Crystal  Space group  System  Theory  Remark  Result
TiI4(ads) → TiI3(ads) + I(ads) on Al-terminated Al3Ti(110), CH3CH(CH2)CH3-precovered at 3.6 nm⁻²  -  supercell area of 1.4 nm²  RPBE//rev-vdW-DF2  any barrier to entering the layer is left out  Ea,app (from the gas-phase reactant) 1.66 eV
4H-SiC  P63mc  Mg on Si's site next to S on C's site, 4H polytype, charge +1, C3v symmetry  PBEsol at r2SCAN's lattice  -  average Mg–C bond length (3 bonds of the defect Mg, 96-site supercell, single k-point) 2.039 Å
rocksalt MgO with 4 Al_Mg and 2 V_Mg per 16 f.u.  -  lowest-energy config. found, stress = 0, SG C2/m  DD-PBE0 on r2SCAN+rVV10 geometries  not checked against measurements  computed Eg 8.3 eV
sulfur at the coincidence-lattice interface between Ru(0001) and the Si-terminated (111) face of cubic 3C-SiC  -  1 solute per 0.76 nm², 4:3 surface unit cell match, twist angle 30°, SiC strain 1.4% and 1.4%  r²SCAN  not checked against measurements; an idealized interface, with no sites tried inside the SiC  E_seg^FS, solute from a bulk substitutional site in Ru to the Ru fracture surface (negative = binding) -4.81 eV
the aqueous oxidation of the Ge-H bond of GeH(GeH3)(OH)-H (a cluster model of germanium) by H2O2  -  3 further explicit waters, etchant at 1 mol/L, multistep oxidation  r2SCAN-D4/SMD//B3LYP-D4  this method missed its lab check  Gibbs free energy of association of the separated reactants into the reactant complex at 25 °C 17.1 kJ/mol; free energy of activation from the separated reactants to the first transition state at 25 °C (Ge–O bond formation with 2 hydrogen transfers) 74.9 kJ/mol; G_rel of the intermediate (adduct, 25 °C, separated reactants as reference) 74.0 kJ/mol; ΔG‡ of TS2 measured from the separated reactants at 25 °C (H–O formation with Ge–H and O–O scission) 115.2 kJ/mol; relative free energy of the product complex (PC) at 25 °C, with the sum of the isolated reactants set to zero -366.7 kJ/mol
anatase TiO2(001) with 1.6 HCl per nm² adsorbed on the clean surface  -  removal of one surface atom as H2O(g), 1.28 nm² supercell  r2SCAN+rVV10  not checked against measurements; a rebuilt layer, which a real surface needn't reach; an upper bound; the starting surface has a lower form  ΔE_removal at the most favorable site found, with any ligands drawn from the surface 2.10 eV
Bi3SbTe6  R-3m  B on Te's site, an ordered alloy, on the 3a site with 6 Bi neighbours at a mean 3.26 Å  r2SCAN+rVV10  -  shortest B–Te bond length, q = +5 2.28 Å; off-center displacement of B (charge state +5) 5.03 Å; shortest B–Bi bond length, q = -3 2.71 Å; off-center displacement of B (charge state -3) 0.00 Å
Tl-doped AlN (P63mc, 2.78% of Al sites substituted, 1.3×10²¹ cm⁻³)  -  neutral dopants arranged periodically, fixed undoped r2SCAN cell, without spin-orbit interaction  TASK on r2SCAN geometries  not checked against measurements  computed band gap of the pristine host 5.876 eV; computed gap between occupied and unoccupied bands of the doped supercell at the sampled k-points 4.552 eV
α-cristobalite SiO2(101) with 4.9 single silanols per nm²  -  reaction O-WF5* + tBuOH → O-WF4(OtBu)* + HF (co-reactant's ligand exchange; following O-H* + WF6 → O-WF5* + HF; the grafted W is bonded to one O of the surface), 1.63 nm² cell  r2SCAN+rVV10  -  length of the new tungsten–oxygen bond in the reaction product 1.80 Å
amorphous In-Ga-Zn-O (In:Ga:Zn = 1:4:1)  -  O atom (bonded to 2 Ga and 1 Zn; 3.08 Å from the defect) at an O vacancy with one H 2.5 Å away (charge +1; as H on metal; the missing O was bonded to 3 Ga; the metals nearest to the vacant site are Ga at 1.8 Å, Ga at 2.2 Å, Ga at 2.3 Å, Zn at 2.8 Å and Ga at 3.1 Å)  r²SCAN  not checked against measurements; a learned potential made the glass; without the cell's charged background, about 0.2 eV higher per unit of positive charge; with the core hole its sign may differ  initial-state O 1s binding energy relative to the average for oxygen in the defect-free film 0.13 eV; initial-state ΔBE(O 1s) vs. the same atom without the defect -0.12 eV
gas-phase dissociative ionization e⁻ + TePh2 → TePh⁺ + Ph + 2 e⁻  -  -  ωB97M-V//ωB97X-D3(BJ)  not checked against measurements  thermodynamic energy threshold E_thr at 0 K 10.62 eV
Si-Si bond cleavage in SiF3-SiH(SiH3)2 (a cluster model of silicon) by OH⁻ in aqueous solution  -  3 additional explicit H₂O, etchant at 1 mol L⁻¹, associative reaction path  ωB97M-V/SMD//B3LYP-D4  this method missed its lab check; in ωB97M-V/SMD it lies below a neighboring minimum, so is no barrier from that side  ΔG(TS3, H transfer) vs. separated reactants at 25 °C -35.4 kJ/mol; ΔG(TS4) vs. separated reactants (H transfer, 25 °C) -24.2 kJ/mol
amorphous In-Ga oxide (In:Ga = 3:1)  -  In atom (bonded to 6 O; 3.57 Å from the defect) at an O vacancy holding two H (charge 0; as two H on metals; the missing O was bonded to 2 In and 2 Ga; nearest metals Ga at 1.8 Å, In at 2.3 Å, Ga at 2.5 Å, In at 2.6 Å and Ga at 3.5 Å)  HSE06 on r2SCAN geometries  such values missed their lab check, which had only other elements; a learned potential made the glass  quadrupole coupling constant C_Q of ¹¹⁵In 204 MHz
RuCl2(CO)3(ads) → RuCl2(CO)2(ads) + CO(ads) on Al-covered Ru(0001), initial Al coverage 13.8 atoms nm⁻²  -  supercell area of 1.02 nm²  harmonic transition-state theory on RPBE//rev-vdW-DF2  the surface itself rearranges; only an estimate, as no saddle converged; may be too fast, as any rise to the separated fragments isn't counted  log10 of the reactive uptake coefficient per gas-surface collision at T = 300 °C 0.0
monoclinic hafnium(IV) oxide  No. 14  Os replacing Hf (Os_Hf), charge +3, spin 1/2, about C1 symmetry, nucleus: O with 1 Os at 1.95 Å and 3 Hf at 2.23 to 2.37 Å, 1.95 Å from the atom with the most spin  HSE06  -  isotropic hyperfine parameter a for ¹⁷O -3.58 MHz; uniaxial hyperfine constant b of the oxygen-17 nucleus (A∥ = a + 2b) -9.93 MHz; ¹⁷O quadrupole coupling constant -6.52 MHz; quadrupolar asymmetry parameter ηQ 0.49; spin density integrated over the atom's Voronoi cell 0.046 electrons; spin-up minus spin-down s occupation in the atom's PAW sphere 0.001 electrons
all-amorphous Al2O3-on-SiO2 stack  -  Si atom (bonded to 3 O at 1.61 to 1.72 Å; 1.4 Å from the defect's centre; 6.5 Å into the amorphous SiO2 from the other interface) at an O vacancy (charge 0; 5.9 Å into the amorphous SiO2 from the interface) in a stack  PBEsol ΔSCF on HSE06 geometries  atoms' shifts narrowly missed their lab check; one small model of the interface; the frozen core made Si's shifts 12% too large in test molecules  Si 2p core-level shift (CLS) referenced to the same atom in the defect-free cell -0.85 eV; Si 2p chemical shift due to initial-state effects, relative to the same atom in the defect-free system -0.12 eV; contribution of final-state screening to the silicon 2p XPS shift compared with the same atom without the defect -0.73 eV
2H-stacked MoSe2 (P63/mmc) in which chlorine substitutes for 1.56% of the selenium atoms (impurity density 5.0×10²⁰ cm⁻³)  -  bulk van der Waals crystal, ordered neutral dopants, lattice fixed at undoped-host r2SCAN+rVV10 values, 3m site, without spin-orbit coupling  LAK on r2SCAN+rVV10 geometries  the same calculation in HSE06 missed its lab check; another form is close in energy, and other methods may prefer it  computed change in the gap between the host-like VBM and CBM on doping -0.052 eV
Ir(111)-(2×2) with 0.25 ML of O in fcc sites  -  Cl atom (bonded to Mo; Cl-Mo 2.26 Å; one of 2 alike) of intact adsorbed MoCl5, adsorbate coverage of 0.98 per nm²  PBEsol ΔSCF on r2SCAN+rVV10 geometries  not checked against measurements; may be in another magnetic state; at best metastable, as a reacted form is lower; a bond of the surface opens  Cl 2p3/2 binding energy shift relative to Cl bonded to H in gas-phase HCl (work function of the adsorbate-free surface added) -4.09 eV
the gas-phase protolysis TaCl4I + HI → TaCl3I2 + HCl  -  -  CCSD(T)//ωB97X-D3(BJ)  the same calculation in ωB97M-V missed its lab check on activation energies; its basis overbinds saddles with such heavy atoms, so the barrier is probably too low  enthalpy of the singlet transition state relative to the separated reactants at 298 K 20.4 kJ/mol
Ge vacancy near the SiO2/Si0.5Ge0.5(001) interface (Si0.5Ge0.5 strained to Si)  -  depth in Si0.5Ge0.5 = 3.7 Å relative to interface 1, first-shell neighbours 1×Ge, 3×Si  HSE06  one site in one model; this method missed its lab check  trap energy ET − Ev in Si0.5Ge0.5 band-edge reference, vertical transition -1 → -2 1.01 eV; Franck-Condon relaxation energy in charge state -2 after the vertical transition from -1 0.29 eV; trap energy ET − Ev in Si0.5Ge0.5 band-edge reference, vertical transition -2 → -1 0.44 eV; Franck-Condon relaxation energy in charge state -1 after the vertical transition from -2 0.28 eV; total mass-weighted displacement, -1/-2 5.8 amu^½ Å
the reaction Al(C2H5)(acac)* → Al(C2H5)* + acac* on Al-terminated Ni2Al3(10-11)  -  acac: acetylacetonate  r2SCAN+rVV10//rev-vdW-DF2  this method puts whole depositions too far uphill  reaction energy relative to isolated adsorbed species, without coadsorbate interactions 0.19 eV
oxygen vacancy near the a-La2O3/a-HfO2 interface  -  site in the amorphous La2O3 film, 5.7 Å off interface 1, CN = 4 (La)  HSE06  one site in one model; a metastable level; the glass itself may hold the carrier; a lower electronic state wasn't relaxed; a nearby site is lower; a lower state of another sort isn't counted; not converged with the cell's size; this method missed its lab check  (+1/0) charge transition level above the VBM of amorphous La2O3 4.08 eV; trap level (+1/0) below EC of a-La2O3 0.64 eV; (+1/0) charge transition level above the VBM of amorphous HfO2 4.80 eV; trap level (+1/0) below EC of a-HfO2 0.76 eV
product complex of the vapor-phase ligand redistribution TiH2Cl2 + SiH4 → TiH3Cl + SiH3Cl  -  multiplicity: singlet  r2SCAN-D4//ωB97X-D3(BJ)  not checked against measurements  ΔH(298 K) relative to separated reactants 77.6 kJ/mol
bismuth-doped Si3Ge (P-4m2) containing 1.9×10²⁰ cm⁻³ of substitutional Bi_Ge (1.56% of that sublattice)  -  ordered alloy, periodic dopants in charge state q = 0, undoped lattice parameters from r2SCAN, w/o SOC  LAK on r2SCAN geometries  the same calculation in HSE06 missed its lab check  computed change in the gap between the host-like VBM and CBM on doping -0.072 eV